Simulation summary

* Pca2_1 Hf0.5Zr0.5O2 (100) slab in vacuum (6 cation layers), P along c, Hf and Zr in alternate planes, 1×2 periodicity, bare slab, doping 1 Mg_Hf and 1 V_O per 51 Å², dopant sites in the first cation layer at the face with the lower vacuum level before doping: LDA on r²SCAN+rVV10 geometries (remark: the same calculation in r2SCAN+rVV10 missed its lab check; the doped film is only metastable with the dopants in the middle; includes a rearrangement of a face with the dopants in the middle) segregation energy from the film center, negative if favorable -1.436 eV per Mg
* free-standing TiO2 in the rutile structure (P42/mnm, (110) slab, thickness = 6 cation layers), bare 2×1 supercell of 38 Å² with 1 Mg substituting for Ti and 1 O vacancy, dopants in cation layer 2 from the surface: r²SCAN on r²SCAN+rVV10 geometries (remark: the same calculation in r2SCAN+rVV10 missed its lab check) segregation energy from the film center, negative if favorable 0.073 eV per Mg